AuInO₂ (space group R-3m, rhombohedral) by SevenNet-0 (machine-learned potential) (remark: without LO-TO splitting) -> ω_max(Γ) 585 cm⁻¹
Ba₂AuP (space group R3m, rhombohedral) by optB88-vdW -> ΔE_f -0.97 eV atom⁻¹
HgZnS₂ (space group Pna2₁, orthorhombic) by DFT (PBEsol) -> ΔE_f -0.51 eV atom⁻¹
Ti₂Sn₂Te₃SSe₄ (space group P1, triclinic) by optB86b-vdW -> calculated energy gap 0.20 eV
Mg6LaTi (space group P4/mmm) by DFT (PBEsol) (remark: not the ground state) -> ΔE_f 0.07 eV atom⁻¹
ZrSn₂S₅Se (space group P3m1, trigonal), +1.6% biaxial strain in the (0001) plane by HSE06+D3(BJ) -> calculated energy gap 1.51 eV
BaSi₂ (space group P6₃/mmc, hexagonal), on the lattice of SrSi2 by r2SCAN meta-GGA -> bulk resistivity at room temperature 25.7 uOhm cm
LaAlSe₂ (space group Pmn2₁, orthorhombic) by TASK -> reciprocal of the direction-averaged inverse hole effective mass 0.421 m₀
Cs₂PdH₆ (space group Fm-3m, cubic), at 3 GPa by DFT (PBEsol) -> total (electronic + ionic) dielectric constant 5.3
VFeIrPt (space group Pmmm, orthorhombic) by DFT (PBEsol) (remark: doubtful) -> lowest q = 0 optical phonon frequency ν_opt (minus sign if imaginary) 85.50 cm⁻¹
TiAl3 (space group P63/mmc) by vdW-DF (remark: doubtful: it includes the strain energy of another functional's geometry) -> energy difference ΔE with respect to the I4/mmm phase 77.20 meV per atom
RuAu₃ (space group Pm-3m, cubic) by r2SCAN meta-GGA (remark: doubtful) -> DOS near E_F (about ±0.2 eV) 1.319 states/eV per atom
TiPt₄Al (space group Cmmm, orthorhombic), +2% biaxial strain in the (001) plane by r2SCAN meta-GGA -> lowest q = 0 optical phonon frequency ν_opt (minus sign if imaginary) 51.03 cm⁻¹
TiPd₂ (space group Fmmm, orthorhombic) by r2SCAN+SOC -> DOS near E_F (about ±0.4 eV) 0.590 states/eV per atom
ZrIr₂In (space group P4/mmm, tetragonal) by r2SCAN meta-GGA -> V/N 17.1 Å³/atom
BaSnN2 (space group I-42d) by r2SCAN meta-GGA -> m_e* 0.32 m₀